Calculated properties

monoclinic YMgAuO3 (P21/c, #14); DFT (r2SCAN); volume: 14.4 Å³/atom